DFT results

formula & symmetry & case & theory & remark & result \\
\hline
cotunnite hafnium oxide & - & - & mTASK & - & hole mass (harmonic mean over directions) 1.031 m_e \\
Na2InBiI6 & R3 & +1% biaxial strain in the (0001) plane & r2SCAN meta-GGA & - & hole mass (harmonic mean over directions) 0.485 m_e \\
Cs$_{2}$SiH$_{6}$ & Fm$\bar{3}$m & - & r2SCAN meta-GGA & - & hole mass (harmonic mean over directions) 2.029 m_e \\
fluorine & R$\bar{3}$m & pressurized to 6 GPa & r2SCAN+D4 & doubtful & hole mass (harmonic mean over directions) 2.991 m_e \\
Cd$_{4}$SnSiO$_{8}$ & P2/m & pressurized to 1.5 GPa & optB88-vdW & doubtful & hole mass (harmonic mean over directions) 4.767 m_e \\
thallium(I) oxide & R$\bar{3}$m & +1.5% strain along the [11$\bar{2}$0] axis, no transverse cell relaxation & rev-vdW-DF2 & - & hole mass (harmonic mean over directions) 0.171 m_e; energy relative to the unstrained cell 0.563 meV/atom; uniaxial stress, positive in tension 0.744 GPa \\
C$_{15}$H$_{30}$InN$_{3}$O$_{3}$S$_{3}$ & P$\bar{1}$ & - & r2SCAN+D3(BJ) & doubtful & hole mass (harmonic mean over directions) 4.630 m_e \\
CaLa2Nb2O9 & I4/mmm & - & LAK & doubtful & hole mass (harmonic mean over directions) 2.602 m_e \\
Y$_{3}$ScO$_{6}$ & R$\bar{3}$ & - & DFT-LDA & doubtful & hole mass (harmonic mean over directions) 1.486 m_e \\
BaSCl & C2/m & - & r2SCAN meta-GGA & doubtful: two programs disagree under PBEsol & hole mass (harmonic mean over directions) 3.597 m_e \\
PtNi$_{3}$O$_{6}$ & R3 & - & MS1 & not the ground state; doubtful: the gap is so narrow that the bands may be inverted & hole mass (harmonic mean over directions) 0.796 m_e \\
Mg3Cd2HgTe6 & Cm & - & GLLB-SC & - & hole mass (harmonic mean over directions) 0.381 m_e \\